Computed values

At the r2SCAN level, a native Ge interstitial in zinc-blende SiGe (ordered alloy phase, net charge +2) (remark: such values missed their lab check; one k-point can split like atoms by about 0.3 eV) shows an initial-state Ge 2p core-level binding energy shift relative to the pristine crystal for an atom 0.0 Å from the defect center of 1.50 eV and a ΔEB(Ge 2p) relative to the perfect crystal (initial state, mean of 6 atoms 2.9 Å from the defect centre) of 0.85 eV.
At the r²SCAN on r²SCAN+rVV10 geometries level, a free-standing (001) film of 4 cation layers cut from polar orthorhombic (Pca21) HfO2 (polar axis c, bare, faces named by its polarization as cut) (remark: not checked against measurements; the film left that phase as it relaxed, and what it became depends on the search) shows a slab energy in excess of the bulk crystal divided by the total area of both surfaces of 1.633 J/m2, an E − E(bulk monoclinic P21/c) of 729.2 meV per cation and an electron potential energy in vacuum outside the positive polar surface minus that outside the negative one of 0.00 eV.
According to r2SCAN, an O atom (bonded to 3 In and 1 Zn; to 3 In without the defect; 3.38 Å from the defect) at interstitial H (charge -1; as a hydroxyl; nearest metals In at 2.6 Å, Ga at 2.7 Å, In at 2.8 Å, In at 2.9 Å and In at 2.9 Å) in non-crystalline In–Ga–Zn oxide with [In]:[Ga]:[Zn] = 2:2:1 (remark: such values missed their lab check; a learned potential made the glass; the structure isn't a minimum in HSE06; metals trap two of the electrons, and in HSE06 such forms are almost never as stable as charge +1; includes a lasting rearrangement of the glass) has a ¹⁷O QCC (C_Q) of -2.51 MHz and a ηQ of 0.66.
At the PBE0-D3(BJ)//ωB97X-D3(BJ) level, the gas-phase dissociative ionization e⁻ + n-C5H12 → nPr + C2H5⁺ + 2 e⁻ (parent molecule: pentane) shows a thermochemical onset at 0 K of 11.73 eV.
According to r2SCAN, As substituting for Si at the Σ13 (510)[001] symmetric tilt grain boundary in diamond-cubic Si (most stable site, charge 0, one solute atom per 1.51 nm²) (remark: a carrier is delocalized, so it depends on the cell's size) has a shortest As–Si interatomic distance involving the solute of 2.37 angstrom, a Bader charge of the As solute of -1.17 e and a volume of the Voronoi polyhedron around the As solute of 21.5 Å3.
According to r2SCAN, a Zn atom (neighbours O at 1.93, 1.99, 2.05 and 2.08 Å; nearest metal Ga at 2.88 Å; 2.45 Å from the defect) at interstitial H (charge +1; as a hydroxyl; nearest metals Ga at 2.4 Å, Ga at 2.4 Å, Zn at 2.4 Å, Ga at 2.7 Å and Zn at 2.8 Å) in non-crystalline In–Ga–Zn oxide with [In]:[Ga]:[Zn] = 1:2:1 (remark: such values missed their lab check; a learned potential made the glass) has a C_Q(⁶⁷Zn) of -18.2 MHz and a ηQ of 0.77.
According to r²SCAN+rVV10, Ge_Sn point defect in suspended monolayer SnO (remark: such values missed their lab check) has a (0/-) acceptor level above the valence band of 3.30 eV, a (0/-) acceptor level below the conduction band of 0.12 eV and a defect level ε(0/-1) with respect to the vacuum level of -2.56 eV.
At the r2SCAN level, W substituting for Ru at the Σ3 (112)[1-10] symmetric tilt grain boundary in CsCl-type RuAl (1.15 solute atoms per nm²) shows a nearest-neighbor W-Ru distance (shortest) of 2.40 angstrom, a nearest-neighbor W-Al distance (shortest) of 2.62 angstrom, a Bader charge of the W solute of -0.21 e and a solute-induced expansion normal to the boundary (relative to the clean boundary) of 0.02 angstrom.
According to ωB97M-V//PBE0-D3(BJ), the gas-phase reaction AsH2(NHMe) → AsH3 + HN=CH2 (remark: not checked against measurements) has an enthalpy of activation at 298 K (one step) of 279.7 kJ/mol, a Gibbs activation energy of the one-step reaction at 298 K and 1 bar of 281 kJ/mol, a Gibbs activation energy of the one-step reaction at 500 K and 1 bar of 283 kJ/mol and a Gibbs activation energy of the one-step reaction at 700 K and 1 bar of 284 kJ/mol.
At the r²SCAN+rVV10 level, the reaction Zr-O + H2O → Zr-OH + H-O of one molecule with one Zr-O bond in amorphous ZrO2 (at one 1.99 Å bond picked for a low transition state, with the attacked Zr bonded to 6 O, and the leaving O to 2 Zr at an angle of 119° to the bond, with the molecule beside it, before it reacts) (remark: a learned potential made the glass; other bonds change too) shows a net atomic charge on the attacked Zr (Bader) of 2.63 e, a QTAIM charge of the leaving O atom of -1.25 e, a QTAIM charge of the molecule's O atom of -1.36 e and a q_Bader(transferred H) of 0.66 e.
According to PBEsol, a substrate-free layer, 1.36 nm thick, parallel to the (111) plane of Pt [#225] (6 monolayers, 300 K, transport along [1-21]) (remark: not checked against measurements) has a ballistic-limit G/W (chemical potential shift Δμ = -0.2 eV) of 33.5 G₀/nm, a ballistic-limit G/W (chemical potential shift Δμ = -0.1 eV) of 33.4 G₀/nm, a ballistic-limit G/W (chemical potential shift Δμ = +0.1 eV) of 27.0 G₀/nm and a ballistic-limit G/W (chemical potential shift Δμ = +0.2 eV) of 23.1 G₀/nm.
According to ωB97M-V//ωB97X-D3(BJ), the dissociation of an isolated CF2ClI molecule into CFClI and F⁻ upon capture of a free electron (remark: not checked against measurements) has a thermochemical onset at 0 K of 1.52 eV.